chalcopyrite CdSiSb₂, O_Sb defect | r2SCAN+rVV10 with HSE06 band edges | (+/-) level relative to the valence band maximum 0.28 eV | (+/-) level's depth below the conduction band minimum 0.66 eV | (-/3-) level relative to the valence band maximum 0.84 eV | (-/3-) level's depth below the conduction band minimum 0.10 eV
Cu₂Mn₃O₈ in C2/m, (110) face, top layer O, then O and Cu, from the bulk band edges | HSE06 | conduction band minimum below the vacuum level 5.14 eV